low-density amorphous InGaZnO₄ (5.53 g/cm³), O atom (bonded to 3 In and 1 Zn; 2.66 Å from the defect) at an O vacancy holding one H (charge -1; as H on metal; the missing O was bonded to 3 In and 1 Zn; nearest metals In at 1.7 Å, Zn at 2.0 Å, In at 2.5 Å, In at 2.7 Å and In at 2.8 Å) / LAK on r2SCAN geometries (remark: such values missed their lab check; a learned potential made the glass; it may ionize in a larger cell; metals trap two of the electrons, and in HSE06 such forms are almost never as stable as charge +1; the sign means little, as η is near 1) / NQCC C_Q for ¹⁷O: 2.27 MHz